Computed values

According to r²SCAN+U, SnNpK₂Br₈ (P2/m) has an electron occupation of the 3p subshell per potassium atom of 6.0, a DOS-weighted average of E − E_VBM over occupied K 3p states of -12.83 eV, an electron occupation of the 6d subshell per neptunium atom of 2.2, an electron occupation of the 5f subshell per neptunium atom of 3.8, a DOS-weighted average of E − E_VBM over occupied Np 5f states of -2.19 eV and an electron occupation of the 5s subshell per tin atom of 1.9. According to DFT (r2SCAN), Cu₂RhMg₃ (P4/mmm) has a Rh-4d N(E_F) per eV per Rh atom of 0.36 and a Cu-3d N(E_F) per eV per Cu atom of 0.063. According to DFT (r2SCAN), Sn₉YCa₂ (P4/mmm) has a mean Bader charge on calcium atoms of 1.33 e, a mean Bader charge on yttrium atoms of 1.56 e and a mean Bader charge on tin atoms of -0.47 e. According to DFT (r2SCAN), rhombohedral Co₇La₂ has a La-5d N(E_F) per eV per La atom of 0.35, a La-4f N(E_F) per eV per La atom of 0.097 and a Co-3d N(E_F) per eV per Co atom of 0.91.